Calculated properties

The reaction O-[C3H9Si]* + ZnEt2 → O-ZnEt* + [C3H9Si]Et (ZnEt2 = diethylzinc) at a full inhibitor layer of (dimethylamino)trimethylsilane (bound by SiMe3(NMe2) + H* → SiC3H9* + C2H7N; 2.5 per nm²) on OH-terminated amorphous HfO2 (6.7 OH nm⁻²) (1.19 nm² cell, gas at 10 Pa) was studied in transition-state theory on HSE06-D3(BJ)//r²SCAN+rVV10 (remark: not checked against measurements; one patch of a glass that a learned potential made; with estimated vibrations), where its log10 of the net turnover frequency in s⁻¹ at 150 °C, neglecting competing reactions equals -20.9, its log10 of the net turnover frequency in s⁻¹ at 250 °C, neglecting competing reactions equals -17.3 and its log10 of the net turnover frequency in s⁻¹ at 350 °C, neglecting competing reactions equals -14.8.